{"formula": "CdKCsO2", "sg": "C2/m", "xc": "DFT-r2SCAN", "lowest zone-centre optic mode frequency (negative when imaginary) [cm^-1]": 41.00}
{"formula": "ordered Al0.5Ga1.5Te3", "sg": "P1", "xc": "DFT-r2SCAN", "cell volume per atom [Å3/atom]": 32.4}
{"formula": "ZnMnSe2", "sg": "P-4m2", "xc": "PBEsol+DMFT", "maximum PM-phase persistent d-shell moment [μB]": 4.732, "maximum equal-time d-shell moment [μB]": 4.760}
{"formula": "W5Ti3", "sg": "Im-3m", "xc": "DFT-PBEsol", "remark": "without LO-TO splitting", "highest-frequency Γ mode without LO–TO splitting [cm^-1]": 288}
{"formula": "CsRbZnTe", "sg": "I-4m2", "xc": "DFT-r2SCAN", "remark": "doubtful: two programs disagree under PBEsol", "length of lattice vector c [Å]": 8.811}
{"formula": "PtLaP", "sg": "P-6m2", "xc": "DFT-PBEsol", "remark": "without LO-TO splitting", "highest-frequency Γ mode without LO–TO splitting [cm^-1]": 272}
{"formula": "PtCuF6", "sg": "R-3", "xc": "DFT-PBEsol", "magnetization M [μB/atom]": 0.12}
{"formula": "Pb6Se5", "sg": "C2/m", "xc": "DFT (LDA)", "density of states within about 0.4 eV of the Fermi energy [states/eV per atom]": 0.239}
{"formula": "Zn2Ag2Y", "sg": "I4/mmm", "xc": "HSEsol", "density of states within about 0.2 eV of the Fermi energy [states/eV per atom]": 0.437}
{"formula": "YbTl2Cl4", "sg": "I4/mmm", "case": "on the lattice of Cs2YbCl4", "xc": "DFT-HSE06", "theoretical minimum direct band gap [eV]": 1.762}
{"formula": "AgAuZr2", "sg": "Cmmm", "xc": "DFT-HSE06", "remark": "doubtful: it relaxed to a cell whose proportions differ from the given one's by over 8%", "theoretical band gap Eg [eV]": 0.00}
{"formula": "zinc blende cupric oxide", "case": "-2.4% uniaxial strain along [110]", "xc": "DFT-HSE06", "theoretical band gap Eg [eV]": 0.00}